First-principles data

Q: What does PBEsol + non-self-consistent spin-orbit coupling on rescaled r²SCAN geometries give for a suspended (001)-oriented film, 1.77 nm in thickness, of NbAs (No. 109) (non-symmetric slab, 12 layers of atoms, niobium-terminated upper face decorated with ordered oxygen adatoms (8.3 nm⁻²), at 300 K, current parallel to the more resistive <100> axis in the film plane) (remark: not checked against measurements)?
A: The ballistic conductance per unit width at E − EF = -0.2 eV is 7.02 G₀/nm, the ballistic conductance per unit width at E − EF = -0.1 eV is 6.22 G₀/nm, the ballistic conductance per unit width at E − EF = +0.1 eV is 4.73 G₀/nm and the ballistic conductance per unit width at E − EF = +0.2 eV is 5.33 G₀/nm.

Task: estimate the PBEsol on rescaled r²SCAN geometries result for a suspended (100)-oriented film, 2.9 nm in thickness, of CuAl2 (No. 140) (29 atomic planes thick, aluminum outermost on each side, initially 1.09 Å from the aluminum plane beneath, conduction along [010] at 300 K) (remark: not checked against measurements).
Answer: ballistic conductance per unit width at E − EF = -0.2 eV 28.2 G₀/nm, ballistic conductance per unit width at E − EF = -0.1 eV 28.9 G₀/nm, ballistic conductance per unit width at E − EF = +0.1 eV 27.5 G₀/nm and ballistic conductance per unit width at E − EF = +0.2 eV 28.5 G₀/nm

Task: estimate the r²SCAN result for a suspended (100)-oriented film, 0.89 nm in thickness, of Cu (No. 225) (conduction along [011] at 300 K, 5 atomic planes thick) (remark: not checked against measurements).
Answer: ballistic conductance per unit width at E − EF = -0.2 eV 12.3 G₀/nm, ballistic conductance per unit width at E − EF = -0.1 eV 12.5 G₀/nm, ballistic conductance per unit width at E − EF = +0.1 eV 13.6 G₀/nm and ballistic conductance per unit width at E − EF = +0.2 eV 14.0 G₀/nm

Q: What does PBEsol + non-self-consistent spin-orbit coupling on rescaled r²SCAN geometries give for a free-standing 1.17 nm thick (001) film of MoSi2 (I4/mmm) (9 atomic layers, both faces Si-terminated and cut 1.29 Å above the next Mo layer, 300 K, current along [010]) (remark: not checked against measurements)?
A: The ballistic conductance per unit width at E − EF = -0.2 eV is 6.61 G₀/nm, the ballistic conductance per unit width at E − EF = -0.1 eV is 3.59 G₀/nm, the ballistic conductance per unit width at E − EF = +0.1 eV is 5.00 G₀/nm and the ballistic conductance per unit width at E − EF = +0.2 eV is 6.43 G₀/nm.

Task: estimate the r²SCAN result for a suspended (100)-oriented film, 3.14 nm in thickness, of IrAl (No. 221) (21-atomic-layer slab, Al termination on both surfaces, 300 K, current ∥ [011]) (remark: not checked against measurements; magnetic here, unlike the bulk, perhaps spuriously).
Answer: ballistic conductance per unit width 12.8 G₀/nm, Sharvin conductance per unit area 0.314 ×10¹⁵ S/m², (G_bal/A)/(G_bal/A)_bulk 1.03, ratio of electrical conductivity to that of the bulk for a common constant relaxation time 0.940 and G↑/(G↑ + G↓) in the ballistic limit (↑ = majority spin) 61 %

Q: What does RPBE on rescaled r²SCAN geometries give for a suspended (111)-oriented film, 0.71 nm in thickness, of Al3Sc (No. 221) (slab of 3 atomic layers, ordered N adlayer (3.5 atoms/nm²) on the top surface, 300 K, transport along [10-1]) (remark: not checked against measurements)?
A: The ballistic conductance per unit width is 3.70 G₀/nm, the Sharvin conductance per unit area is 0.400 ×10¹⁵ S/m², the (G_bal/A)/(G_bal/A)_bulk is 0.712, the ratio of electrical conductivity to that of the bulk for a common constant relaxation time is 0.320 and the ballistic conductance ratio G/G_clean (same crystallographic direction) is 1.14.

Q: What does r²SCAN give for a suspended (110)-oriented film, 1.17 nm in thickness, of Ta (No. 229) (slab of 5 atomic layers, ordered O adlayer (6.5 atoms/nm²) on the top surface, 300 K, transport along [1-1-1]) (remark: not checked against measurements)?
A: The ballistic conductance per unit width is 15.0 G₀/nm, the Sharvin conductance per unit area is 0.996 ×10¹⁵ S/m², the (G_bal/A)/(G_bal/A)_bulk is 0.584, the ratio of electrical conductivity to that of the bulk for a common constant relaxation time is 0.334 and the ballistic conductance ratio G/G_clean (same crystallographic direction) is 0.810.

Q: What does PBEsol + non-self-consistent spin-orbit coupling on rescaled r²SCAN geometries give for a suspended (100)-oriented film, 0.52 nm in thickness, of TaAs (No. 109) (conduction along [001] at 300 K, 3 atomic planes thick) (remark: not checked against measurements; very sensitive to the Fermi level)?
A: The ballistic conductance per unit width is 1.33 G₀/nm, the Sharvin conductance per unit area is 0.201 ×10¹⁵ S/m², the (G_bal/A)/(G_bal/A)_bulk is 10.3 and the ratio of electrical conductivity to that of the bulk for a common constant relaxation time is 7.15.

Q: What does PBEsol on rescaled r²SCAN geometries give for a free-standing 1.9 nm thick (110) film of RuAl (Pm-3m) (9 atomic layers, with 7.9 F atoms/nm² adsorbed in an ordered layer on the top face, 300 K, current along [1-10]) (remark: not checked against measurements)?
A: The ballistic conductance per unit width is 20.5 G₀/nm, the Sharvin conductance per unit area is 0.839 ×10¹⁵ S/m², the (G_bal/A)/(G_bal/A)_bulk is 0.612 and the ratio of electrical conductivity to that of the bulk for a common constant relaxation time is 0.443.

Task: estimate the PBEsol result for a suspended (100)-oriented film, 2.96 nm in thickness, of CoAl (No. 221) (21-atomic-layer slab, Al termination on both surfaces, 300 K, current ∥ [011]) (remark: not checked against measurements).
Answer: ballistic conductance per unit width 18.4 G₀/nm, Sharvin conductance per unit area 0.481 ×10¹⁵ S/m², (G_bal/A)/(G_bal/A)_bulk 1.10, ratio of electrical conductivity to that of the bulk for a common constant relaxation time 1.03 and G↑/(G↑ + G↓) in the ballistic limit (↑ = majority spin) 61 %

Task: estimate the RPBE on rescaled r²SCAN geometries result for a free-standing 0.67 nm thick (110) film of W (Im-3m) (3 atomic layers, with 7 Cl atoms/nm² adsorbed in an ordered layer on the top face, 300 K, current along [1-1-1]) (remark: not checked against measurements; the adsorbed atoms are so close that they probably repel and overlap).
Answer: ballistic conductance per unit width 8.66 G₀/nm, Sharvin conductance per unit area 0.989 ×10¹⁵ S/m², (G_bal/A)/(G_bal/A)_bulk 1.15, ratio of electrical conductivity to that of the bulk for a common constant relaxation time 0.667 and ballistic conductance ratio G/G_clean (same crystallographic direction) 0.716

Q: What does RPBE on rescaled r²SCAN geometries give for a suspended (110)-oriented film, 1.21 nm in thickness, of NiAl (No. 221) (conduction along [001] at 300 K, 6 atomic planes thick) (remark: not checked against measurements)?
A: The ballistic conductance per unit width is 15.5 G₀/nm, the Sharvin conductance per unit area is 0.973 ×10¹⁵ S/m², the (G_bal/A)/(G_bal/A)_bulk is 1.01 and the ratio of electrical conductivity to that of the bulk for a common constant relaxation time is 0.849.

Q: What does r²SCAN give for a suspended (100)-oriented film, 1.14 nm in thickness, of Rh (No. 225) (slab of 6 atomic layers, ordered N adlayer (6.9 atoms/nm²) on the top surface, 300 K, transport along [011]) (remark: not checked against measurements)?
A: The ballistic conductance per unit width at E − EF = -0.2 eV is 18.8 G₀/nm, the ballistic conductance per unit width at E − EF = -0.1 eV is 19.3 G₀/nm, the ballistic conductance per unit width at E − EF = +0.1 eV is 19.8 G₀/nm and the ballistic conductance per unit width at E − EF = +0.2 eV is 19.4 G₀/nm.

Q: What does RPBE on rescaled r²SCAN geometries give for a free-standing 1.23 nm thick (111) film of CoSi2 (Fm-3m) (12 atomic layers, both faces Si-terminated and cut 0.77 Å above the next Co layer, 300 K, current along [1-21]) (remark: not checked against measurements)?
A: The ballistic conductance per unit width is 13.3 G₀/nm, the Sharvin conductance per unit area is 0.831 ×10¹⁵ S/m², the (G_bal/A)/(G_bal/A)_bulk is 1.04 and the ratio of electrical conductivity to that of the bulk for a common constant relaxation time is 0.829.

Q: What does r²SCAN give for a suspended (100)-oriented film, 2.87 nm in thickness, of NiSi2 (No. 225) (21-atomic-layer slab, Si termination on both surfaces, 300 K, current ∥ [011]) (remark: not checked against measurements)?
A: The ballistic conductance per unit width at E − EF = -0.2 eV is 18.5 G₀/nm, the ballistic conductance per unit width at E − EF = -0.1 eV is 20.0 G₀/nm, the ballistic conductance per unit width at E − EF = +0.1 eV is 22.8 G₀/nm and the ballistic conductance per unit width at E − EF = +0.2 eV is 23.0 G₀/nm.

Q: What does RPBE on rescaled r²SCAN geometries give for a free-standing 1.07 nm thick (0001) film of Ru (P63/mmc) (5 atomic layers, with 7.9 H atoms/nm² adsorbed in an ordered layer on the top face, 300 K, current along [1-100]) (remark: not checked against measurements)?
A: The ballistic conductance per unit width is 22.1 G₀/nm, the Sharvin conductance per unit area is 1.59 ×10¹⁵ S/m², the (G_bal/A)/(G_bal/A)_bulk is 1.15, the ratio of electrical conductivity to that of the bulk for a common constant relaxation time is 0.843 and the ballistic conductance ratio G/G_clean (same crystallographic direction) is 0.927.

Task: estimate the r²SCAN result for a suspended (100)-oriented film, 0.77 nm in thickness, of Ir (No. 225) (slab of 4 atomic layers, ordered O adlayer (6.7 atoms/nm²) on the top surface, 300 K, transport along [011]) (remark: not checked against measurements).
Answer: ballistic conductance per unit width 13.0 G₀/nm, Sharvin conductance per unit area 1.30 ×10¹⁵ S/m², (G_bal/A)/(G_bal/A)_bulk 0.650, ratio of electrical conductivity to that of the bulk for a common constant relaxation time 0.383 and ballistic conductance ratio G/G_clean (same crystallographic direction) 0.586

Task: estimate the r²SCAN on rescaled PBEsol geometries result for a suspended (100)-oriented film, 0.69 nm in thickness, of Co (No. 225) (conduction along [011] at 300 K, 4 atomic planes thick) (remark: not checked against measurements; a lower magnetic state may have been missed).
Answer: ballistic conductance per unit width at E − EF = -0.2 eV 12.2 G₀/nm, ballistic conductance per unit width at E − EF = -0.1 eV 12.0 G₀/nm, ballistic conductance per unit width at E − EF = +0.1 eV 13.4 G₀/nm and ballistic conductance per unit width at E − EF = +0.2 eV 13.3 G₀/nm

Task: estimate the PBEsol on rescaled r²SCAN geometries result for a free-standing 0.47 nm thick (100) film of Mo (Im-3m) (3 atomic layers, 300 K, current along [011]) (remark: not checked against measurements).
Answer: ballistic conductance per unit width at E − EF = -0.2 eV 9.63 G₀/nm, ballistic conductance per unit width at E − EF = -0.1 eV 9.64 G₀/nm, ballistic conductance per unit width at E − EF = +0.1 eV 10.3 G₀/nm and ballistic conductance per unit width at E − EF = +0.2 eV 11.3 G₀/nm

Task: estimate the PBEsol on rescaled r²SCAN geometries result for a suspended (100)-oriented film, 0.64 nm in thickness, of TiN (No. 225) (slab of 3 atomic layers, ordered O adlayer (5.6 atoms/nm²) on the top surface, 300 K, transport along [001]) (remark: not checked against measurements; partly reconstructed from the ideal cut).
Answer: ballistic conductance per unit width at E − EF = -0.2 eV 5.36 G₀/nm, ballistic conductance per unit width at E − EF = -0.1 eV 5.86 G₀/nm, ballistic conductance per unit width at E − EF = +0.1 eV 5.94 G₀/nm and ballistic conductance per unit width at E − EF = +0.2 eV 6.07 G₀/nm

Q: What does PBEsol on rescaled r²SCAN geometries give for a free-standing 4.93 nm thick (0001) film of MoP (P-6m2) (31 atomic layers, both faces Mo-terminated, 300 K, current along [11-20]) (remark: not checked against measurements)?
A: The ballistic conductance per unit width at E − EF = -0.2 eV is 37.9 G₀/nm, the ballistic conductance per unit width at E − EF = -0.1 eV is 38.7 G₀/nm, the ballistic conductance per unit width at E − EF = +0.1 eV is 36.6 G₀/nm and the ballistic conductance per unit width at E − EF = +0.2 eV is 35.9 G₀/nm.

Task: estimate the PBEsol on rescaled r²SCAN geometries result for a suspended (110)-oriented film, 0.63 nm in thickness, of RhAl (No. 221) (slab of 3 atomic layers, ordered H adlayer (8 atoms/nm²) on the top surface, 300 K, transport along [001]) (remark: not checked against measurements).
Answer: ballistic conductance per unit width 6.28 G₀/nm, Sharvin conductance per unit area 0.772 ×10¹⁵ S/m², (G_bal/A)/(G_bal/A)_bulk 1.60, ratio of electrical conductivity to that of the bulk for a common constant relaxation time 1.27 and ballistic conductance ratio G/G_clean (same crystallographic direction) 0.914

Q: What does PBEsol on rescaled r²SCAN geometries give for a suspended (11-20)-oriented film, 0.73 nm in thickness, of TaN (No. 187) (conduction along [1-100] at 300 K, 5 atomic planes thick) (remark: not checked against measurements; functionals differ widely on its moments)?
A: The ballistic conductance per unit width at E − EF = -0.2 eV is 2.14 G₀/nm, the ballistic conductance per unit width at E − EF = -0.1 eV is 3.01 G₀/nm, the ballistic conductance per unit width at E − EF = +0.1 eV is 1.88 G₀/nm and the ballistic conductance per unit width at E − EF = +0.2 eV is 2.82 G₀/nm.

Task: estimate the PBEsol + non-self-consistent spin-orbit coupling result for a suspended (100)-oriented film, 1.76 nm in thickness, of Pt (No. 225) (conduction along [011] at 300 K, 9 atomic planes thick) (remark: not checked against measurements).
Answer: ballistic conductance per unit width at E − EF = -0.2 eV 30.8 G₀/nm, ballistic conductance per unit width at E − EF = -0.1 eV 31.7 G₀/nm, ballistic conductance per unit width at E − EF = +0.1 eV 28.3 G₀/nm and ballistic conductance per unit width at E − EF = +0.2 eV 25.9 G₀/nm